compound, system, functional, remark, Gibbs energy barrier at 25 °C (largest rise from the reactants or any minimum reached first) [kJ/mol], "log10 of the Eyring rate per bond in s⁻¹ (25 °C, 1 mol/L of etchant)", "log10 of the second-order Eyring rate constant per bond in L mol⁻¹ s⁻¹ (25 °C, dilute limit)"
the aqueous cleavage of the Si-Si bond of Si(SiH3)2(OH)-SiH3 (a cluster model of silicon) by H3PO4, "3 further explicit waters, etchant at 1 mol/L, direct path with no adduct", ωB97M-V/SMD//B3LYP-D4, this method missed its lab check, 121.2, -8.4, -8.4